Slip by 1/2[1-10] on (111) in TiAl in P4/mmm (under 3% compressive strain along the plane's normal, counting the work against that constant stress) was studied in LDA on r2SCAN geometries (remark: not checked against measurements), where its unstable stacking-fault energy, relaxed only along the normal equals 1163 mJ/m². Slip by 1/2[110] on (001) in AuAl2 in Fm-3m (between atomic planes 1.50 Å apart) was studied in RPBE on r2SCAN geometries (remark: not checked against measurements), where its unstable stacking-fault energy, relaxed only along the normal equals 1669 mJ/m². Slip by 1/3[1-100] on the (0001) plane in SiC in P6₃mc (6H crystal, shear across the narrowly spaced glide-set layers) was studied in LDA on r2SCAN geometries (remark: not checked against measurements), where its unstable stacking-fault energy, relaxed only along the normal equals 3066 mJ/m² and its generalised stacking fault energy at complete slip, with relaxation restricted to the normal direction equals 3.0 mJ/m². Slip by 1/2[1-10] on (111) in BN in F-43m (in the shuffle set, with 10×10²⁰ free electrons per cm³) was studied in HSE06 on r2SCAN geometries (remark: not checked against measurements), where its unstable stacking fault energy γ_usf with in-plane relaxation also allowed equals 6677 mJ/m². Within PBEsol on r2SCAN geometries, slip by 1/2[110] on the (001) plane in NiSi₂ in Fm-3m (d = 1.35 Å between the atomic planes on either side of the cut) (remark: not checked against measurements) is found to have an unstable stacking-fault energy, relaxed only along the normal of 1925 mJ/m². Slip by 1/2[1-11] on the (110) plane in WSi₂ in I4/mmm (2.34 Å between the planes across the cut, 3% out-of-plane tensile strain, constant-stress enthalpy including the work term of the normal load) was studied in PBEsol on r2SCAN geometries (remark: not checked against measurements), where its unstable stacking-fault energy, relaxed only along the normal equals 1986 mJ/m². Slip by 1/2[1-10] on the (111) plane in ZnSe in F-43m (shuffle-type slip, 10×10²⁰ e⁻/cm³ of free carriers) was studied in r²SCAN (remark: not checked against measurements), where its unstable stacking fault energy γ_usf with in-plane relaxation also allowed equals 579 mJ/m² and its fractional slip displacement at the energy maximum, with lateral as well as normal relaxation equals 0.5. Within r²SCAN, slip by 1/3[1-100] on the (0001) plane in InN in P6₃mc (glide set) (remark: not checked against measurements) is found to have an unstable stacking-fault energy, relaxed only along the normal of 1454 mJ/m², a normalised shear displacement at the peak of the γ-line, out-of-plane relaxation only of 0.5, a τ_max (relaxed only along the normal) of 22.69 GPa and a generalised stacking fault energy at complete slip, with relaxation restricted to the normal direction of 85.6 mJ/m². Slip by 1/3[-1-123] on the (11-22) plane in ZnS in P6₃mc (d = 1.22 Å between the atomic planes on either side of the cut) was studied in LDA on r2SCAN geometries (remark: not checked against measurements), where its unstable stacking-fault energy, relaxed only along the normal equals 1459 mJ/m². Slip by 1/2[1-10] on the (111) plane in AlSb in F-43m (glide set) was studied in LDA on r2SCAN geometries (remark: not checked against measurements), where its unstable stacking fault energy γ_usf with in-plane relaxation also allowed equals 1127 mJ/m². Slip by 1/3[1-100] on the (0001) plane in Re in P6₃/mmc (εzz = +3% (z ∥ plane normal), enthalpy at the corresponding fixed σzz) was studied in r²SCAN (remark: not checked against measurements; the crystal is soft or unstable, so it depends on the cell's height), where its unstable stacking-fault energy, relaxed only along the normal equals 548 mJ/m², its normalised shear displacement at the peak of the γ-line, out-of-plane relaxation only equals 0.57, its τ_max (relaxed only along the normal) equals 9.56 GPa and its generalised stacking fault energy at complete slip, with relaxation restricted to the normal direction equals 173 mJ/m². Slip by 1/2[1-10] on (111) in BAs in F-43m (in the shuffle set, under 2% tensile biaxial strain in the plane) was studied in HSE06 on r2SCAN geometries (remark: not checked against measurements), where its unstable stacking fault energy γ_usf with in-plane relaxation also allowed equals 3161 mJ/m². Slip by 1/2[1-10] on the (111) plane in Ge in Fd-3m (shuffle set, εxx = εyy = −2% with x and y in the slip plane) was studied in LDA on r2SCAN geometries (remark: not checked against measurements), where its unstable stacking fault energy γ_usf with in-plane relaxation also allowed equals 1046 mJ/m². Within PBEsol on r2SCAN geometries, slip on (101) with slip vector [010] in TiGe₂ in Fddd (slip between adjacent atomic layers 1.03 Å apart, cell setting with b < a < c) (remark: not checked against measurements) is found to have an unstable stacking fault energy γ_usf with in-plane relaxation also allowed of 1804 mJ/m². Within r²SCAN, slip by 1/2[1-10] on (111) in C in Fd-3m (in the shuffle set, under 2% tensile biaxial strain in the plane) (remark: not checked against measurements) is found to have an unstable stacking fault energy γ_usf with in-plane relaxation also allowed of 8695 mJ/m² and a fractional slip displacement at the energy maximum, with lateral as well as normal relaxation of 0.5. Within LDA on r2SCAN geometries, slip by 1/2[1-10] on (110) in Cu in Fm-3m (remark: not checked against measurements) is found to have an unstable stacking-fault energy, relaxed only along the normal of 838 mJ/m². Slip by 1/3[-1-123] on the (11-22) plane in Cd in P6₃/mmc was studied in PBEsol on r2SCAN geometries (remark: not checked against measurements), where its unstable stacking fault energy γ_usf with in-plane relaxation also allowed equals 336 mJ/m². Slip by 1/2[110] on (001) in Pb in Fm-3m was studied in PBEsol on r2SCAN geometries (remark: not checked against measurements), where its unstable stacking-fault energy, relaxed only along the normal equals 206 mJ/m². Slip by 1/3[-12-10] on the (10-10) plane in Ru in P6₃/mmc (2% biaxial compressive strain in the plane) was studied in LDA on r2SCAN geometries (remark: not checked against measurements), where its unstable stacking-fault energy, relaxed only along the normal equals 1131 mJ/m². Slip by 1/3[1-100] on the (0001) plane in AlN in P6₃mc (glide-set plane, n-type with a carrier density of 10×10²⁰ cm^-3) was studied in HSE06 on r2SCAN geometries (remark: not checked against measurements), where its unstable stacking-fault energy, relaxed only along the normal equals 2274 mJ/m² and its generalised stacking fault energy at complete slip, with relaxation restricted to the normal direction equals -33.3 mJ/m². Within PBEsol on r2SCAN geometries, slip by 1/2[1-10] on the (111) plane in Al₃Sc in Pm-3m (d = 2.36 Å between the atomic planes on either side of the cut) (remark: not checked against measurements) is found to have an unstable stacking-fault energy, relaxed only along the normal of 965 mJ/m² and a generalised stacking fault energy at complete slip, with relaxation restricted to the normal direction of 559 mJ/m². Within LDA on r2SCAN geometries, slip by 1/6[11-2] on (111) in Ag in Fm-3m (under 2% tensile biaxial strain in the plane) (remark: not checked against measurements) is found to have an unstable stacking-fault energy, relaxed only along the normal of 155 mJ/m² and a generalised stacking fault energy at complete slip, with relaxation restricted to the normal direction of 33.9 mJ/m². Within PBEsol on r2SCAN geometries, slip by 1/2[1-10] on the (111) plane in InAs in F-43m (shuffle-set slip, εzz = −3% (z along the slip-plane normal), with the work term for the corresponding constant stress) (remark: not checked against measurements) is found to have an unstable stacking fault energy γ_usf with in-plane relaxation also allowed of 593 mJ/m². Within r²SCAN, slip by 1/2[1-10] on (111) in MgO in Fm-3m (remark: not checked against measurements) is found to have an unstable stacking-fault energy, relaxed only along the normal of 2507 mJ/m², a normalised shear displacement at the peak of the γ-line, out-of-plane relaxation only of 0.5 and a τ_max (relaxed only along the normal) of 26.99 GPa.